Calculated properties

[DFT (PBE)] Li2TaNbO6 (space group R3), +4.5% shear strain between [1-100] and [11-20]: mean electron mass = 0.95 electron masses
[DFT (PBEsol)] tetragonal SrNb2O6 (space group No. 123), biaxially strained by +1.5% in the (001) plane (remark: doubtful): mean electron mass = 0.40 electron masses
[r2SCAN+rVV10] ZrTiO4 (space group P-4m2) (remark: doubtful): mean electron mass = 1.18 electron masses
[DFT-LDA] cubic Ba2AsTaO6 (space group No. 225) (remark: doubtful): mean electron mass = 0.73 electron masses
[r2SCAN+D3(BJ)] triclinic Hf3Se2S4 (space group No. 2) (remark: doubtful): mean electron mass = 0.56 electron masses
[DFT-LDA] ScGaAl2N4 (space group P-42m): mean electron mass = 0.90 electron masses
[WC] SnO, two-dimensional (2D) nanosheet, uniaxial strain of +2% in the sheet plane, transverse to the shortest primitive vector: mean electron mass = 0.43 electron masses
[DFT (PBEsol)] trigonal Ga2AlN3 (space group No. 156): mean electron mass = 0.22 electron masses
[DFT (r2SCAN)] ScNbO4 (space group P-4m2), on the lattice of AlNbO4 (remark: doubtful): mean electron mass = 0.69 electron masses
[DFT (PBE)] W2MoS6, two-dimensional (2D) nanosheet, in-plane ε_xx = ε_yy = +0.5%: mean electron mass = 0.36 electron masses
[r2SCAN+D3(BJ)] tetragonal CaFCl (space group No. 129), +1.5% (001) biaxial strain, out-of-plane dimension fixed: mean electron mass = 0.67 electron masses
[DFT (r2SCAN)] rhombohedral ordered Mg0.4Zn0.6O (space group No. 166), pressure: 6 GPa: mean electron mass = 0.30 electron masses